We ran r2SCAN on PBEsol geometries on Ru on W's site at the ⟨100⟩ edge dislocation in W [Im-3m] (Burgers vector ⟨100⟩, line along ⟨011⟩, glide plane (011), one defect per 8.9 Å of line) (remark: this method missed its lab check) and found that its dislocation binding energy E$_b$ (E$_b$ > 0 means attraction) is 1.69 eV.

When a pair made of a hafnium dopant on an aluminum site and an oxygen vacancy (HfAl–VO) in alpha-Al$_2$O$_3$ (charge -2, spin 1/2, about C1 symmetry, nucleus: Hf with 5 O at 2.10 to 2.33 Å, part of the defect and with the most spin) is calculated with HSE06 (remark: hardly checked against measurements for such a metal; the orbital term is left out, and may be large; the isotropic part lacks core polarization), the ¹⁷⁷Hf HFC principal value A$_{ii}$ (lowest in magnitude) is -5.91 MHz, the ¹⁷⁷Hf A-tensor eigenvalue of intermediate magnitude is 15.0 MHz and the hafnium-177 hyperfine interaction tensor eigenvalue farthest from zero is -33.9 MHz.

We ran HSE06-D3(BJ)//r2SCAN+rVV10 on the reaction ScI2* + F* + SiI4(g) → ScI3* + SiFI3(g) at a top Sc atom (originally bonded to 6 F) on ScF$_3$(100) (6-fold coordinated site) (1.62 nm² supercell) (remark: not checked against measurements; a state may be metastable) and found that its ΔE$_{uptake}$ of the ligand is 0.51 eV.

We ran ωB97M-V//ωB97X-D3(BJ) on the gas-phase dissociation SiCl3(hfac)⁺ → SiCl2(hfac) + Cl⁺ (hfac: hexafluoroacetylacetonato) (remark: not checked against measurements) and found that its dissociation energy at 0 K is 5.36 eV.

When Cr on B's site in BN [F-43m] (charge -2, spin 5/2, about Td symmetry) is calculated with HSE06, the N↑ − N↓ summed over all B atoms is 0.69 electrons, the N↑ − N↓ summed over all Cr atoms is 3.67 electrons and the N↑ − N↓ summed over all N atoms is 0.64 electrons.

When Mn on Y's site in cubic Y2O3 [Ia-3] (on the Y site with 6 O neighbours at a mean 2.28 Å, net spin 3 μB at charge +1 and 4 μB at charge 0) is calculated with r2SCAN (remark: such energies were too low in their lab check), the vertical emission energy for radiative electron capture at charge state +1 is 1.36 eV and the vertical electron photoionization energy of the defect in charge state 0 is 4.29 eV.

We ran r2SCAN-D4//ωB97X-D3(BJ) on the gas-phase dissociative ionization e⁻ + InH2(SMe) → InH2 + SMe⁺ (rearranged) + 2 e⁻ (remark: not checked against measurements) and found that its minimum energy thermochemically required for the reaction at 0 K is 10.98 eV.

When C substituted for one Ta atom 3.7 Å beneath the N-terminated (10$\bar{1}$1) surface of ε-TaN (relaxed C position: off-site) is calculated with rev-vdW-DF2 (remark: metastable, as a structure with a displaced host atom lies over 1 eV lower), the closest carbon–tantalum contact distance is 2.28 Å.

We ran HSE06-D3(BJ)//r2SCAN+rVV10 on the ligand transfer F* + HCOOH → HCOO* + HF, which hands HCOO to a top Li atom (originally bonded to 5 F) on LiF(100) (1.18 nm² supercell) (remark: not checked against measurements; the ligand ends on another atom) and found that its overall reaction energy, separated reactants to separated products is 0.49 eV.

We ran r2SCAN on r2SCAN+rVV10 geometries on HfS2 (P-3m1) with Cl on 2.08% of the S sites (6.2×10²⁰ cm⁻³) (bulk layered crystal, periodic array of neutral dopants, at the undoped r2SCAN+rVV10 lattice, no spin-orbit coupling) (remark: not checked against measurements) and found that its valence-band shift ΔE$_v$ relative to the undoped crystal, aligned at the host cores is -0.062 eV, its VBM spectral weight is 97 %, its VBM weight on Cl is 0.6 %, its ΔE$_C$ on doping (host-core aligned) is -0.027 eV, its unfolded weight at the conduction band edge E$_c$ is 90 % and its Cl share of the CB edge is 0.2 %.

When a shorted capacitor of polar (Pca21) Hf0.5Zr0.5O2 (111) between Ru(0001) electrodes (6 cation planes thick, ordered alloy, hcp Ru strained to fit the film, abrupt single-domain model, polarization counted from cubic fluorite, with Ge in place of all the outermost cations at its top interface, polarized toward the top interface) is calculated with RPBE on r2SCAN+rVV10 geometries (remark: not checked against measurements; the film became distorted at an interface), the change in electron barrier height at the top interface relative to the stoichiometric interface is 0.26 eV.

We ran G0W0@ωB97X-D3(BJ)//ωB97X-D3(BJ) on gaseous FeCpCl(CO) (name: carbonylchloro(cyclopentadienyl)iron) (remark: not checked against measurements; a ground state's spin is unsure) and found that its electron binding energy of occupied level 13, numbered downward from the highest with degenerate levels taken together is 11.0 eV, its electron binding energy of occupied level 14, numbered downward from the highest with degenerate levels taken together is 11.3 eV, its electron binding energy of occupied level 15, numbered downward from the highest with degenerate levels taken together is 11.4 eV, its electron binding energy of occupied level 16, numbered downward from the highest with degenerate levels taken together is 13.9 eV, its electron binding energy of occupied level 17, numbered downward from the highest with degenerate levels taken together is 14.3 eV and its electron binding energy of occupied level 18, numbered downward from the highest with degenerate levels taken together is 14.6 eV.

We ran rev-vdW-DF2 on the reaction CH3CH2CHC* → CH3CHCHC* + H* on Al/Ru-terminated RuAl(110) and found that its length of the breaking C-H bond in the transition state is 1.33 Å, its rigid-slab imaginary frequency at the first-order saddle point, given as a positive number is 261 cm^-1, its net atomic Bader charges summed over the adsorbate in the transition state is -0.85 e and its ZPVE correction to the forward barrier height is -0.12 eV.

We ran PBEsol on CoAl [Pm-3m] (under a constant hydrostatic pressure of 4 GPa, in shear on (110) along [001], other stresses relaxed, stress and strain counted from the hydrostatic state) and found that its true stress in shear at 21% strain is 23.5 GPa, its true stress in shear at 24.5% strain is 24.4 GPa, its true stress in shear at 28% strain is 24.5 GPa, its true stress in shear at 31.5% strain is 24.0 GPa and its true stress in shear at 35% strain is 23.0 GPa.

We ran optB86b-vdW on r2SCAN geometries on yttrium diffusion by exchange with a vacancy in Ta [Im$\bar{3}$m] (on the Ta sublattice, in a pair with one Ta vacancy) (remark: not checked against measurements; may not be converged with the cell's size) and found that its impurity–vacancy binding energy (positive if attractive) is 1.07 eV.

When Cu(hfac)(cod)* → Cu(cyclo[CCH$_2$CH$_2$CHCHCH$_2$CH$_2$CH])(hfac)* + H* on the Al-terminated θ-CuAl$_2$(001) surface with 3.8 C$_2$H$_5$ nm⁻² preadsorbed (1.83 nm² cell, cod: 1,5-cyclooctadiene, hfac: hexafluoroacetylacetonate) is calculated with harmonic transition-state theory on r2SCAN+rVV10//rev-vdW-DF2 (remark: the same calculation in rev-vdW-DF2 missed its lab check on clean surfaces' barriers; the layer rearranges into a higher form than its reference, and a lower one may exist; an adsorbed state may be short-lived; it may split as it lands; the barrier may be too high, as the path starts above the reactants' lowest state; the surface itself rearranges; may be too fast, as any rise to the separated fragments isn't counted), the log10(k$_1$/s⁻¹), forward step, T = 200 °C is -4.8, the log10(k$_1$/s⁻¹), forward step, T = 300 °C is -1.8 and the log10(k$_1$/s⁻¹), forward step, T = 400 °C is 0.3.